Task: estimate the r²SCAN result for SiO2 [Fd-3m] (remark: has imaginary modes).
Answer: min. phonon freq. (imag. as negative) -88 cm^-1, phonon cut-off frequency ν_max 1291 cm^-1 and highest long-wavelength LO phonon frequency ωLO 1291 cm^-1

Task: estimate the r²SCAN result for BaPd2F8 [C2/m] (remark: has imaginary modes).
Answer: min. phonon freq. (imag. as negative) -18 cm^-1, phonon cut-off frequency ν_max 652 cm^-1 and highest long-wavelength LO phonon frequency ωLO 652 cm^-1

Task: estimate the r2SCAN+rVV10 result for tetragonal indium monotelluride (remark: has imaginary modes).
Answer: min. phonon freq. (imag. as negative) -31 cm^-1

Task: estimate the r2SCAN+rVV10 result for Sb4S3 [R-3m] (remark: has imaginary modes).
Answer: min. phonon freq. (imag. as negative) -96 cm^-1 and phonon cut-off frequency ν_max 267 cm^-1

Task: estimate the r2SCAN+rVV10 result for alpha-NaOH [Cmcm] (remark: has imaginary modes).
Answer: min. phonon freq. (imag. as negative) -329 cm^-1, phonon cut-off frequency ν_max 3793 cm^-1 and highest long-wavelength LO phonon frequency ωLO 3793 cm^-1

Task: estimate the r2SCAN+U result for monoclinic BaFeMo2O8 [C2/m] (remark: has imaginary modes).
Answer: min. phonon freq. (imag. as negative) -82 cm^-1 and phonon cut-off frequency ν_max 955 cm^-1

Q: What does r2SCAN+rVV10 give for borcarite (Ca4Mg[B4O6(OH)6](CO3)2) (remark: has imaginary modes)?
A: The min. phonon freq. (imag. as negative) is -635 cm^-1 and the phonon cut-off frequency ν_max is 3863 cm^-1.

Q: What does r2SCAN+rVV10 give for MnSeF [P3m1] (remark: has imaginary modes)?
A: The min. phonon freq. (imag. as negative) is -18 cm^-1 and the phonon cut-off frequency ν_max is 319 cm^-1.

Task: estimate the r2SCAN+rVV10 result for monoclinic BaAuScTe3 [P21/m] (remark: has imaginary modes).
Answer: min. phonon freq. (imag. as negative) -6 cm^-1, phonon cut-off frequency ν_max 242 cm^-1 and highest long-wavelength LO phonon frequency ωLO 242 cm^-1

Task: estimate the r2SCAN+rVV10 result for MnSb4S7 [C2/m] (remark: has imaginary modes).
Answer: min. phonon freq. (imag. as negative) -77 cm^-1, phonon cut-off frequency ν_max 333 cm^-1 and highest long-wavelength LO phonon frequency ωLO 333 cm^-1

Q: What does r2SCAN+rVV10 give for orthorhombic BaAgScTe2Se [Cmcm] (remark: has imaginary modes)?
A: The min. phonon freq. (imag. as negative) is -14 cm^-1, the phonon cut-off frequency ν_max is 237 cm^-1 and the highest long-wavelength LO phonon frequency ωLO is 237 cm^-1.

Q: What does r²SCAN give for Ba6Ir5O16 [Cmce] (remark: has imaginary modes)?
A: The min. phonon freq. (imag. as negative) is -34 cm^-1.